First-principles data

We ran r2SCAN on Hf6CNO in P312 (-3% uniaxial strain along [1-100]) and found that its mean transverse strain is 0.812 %.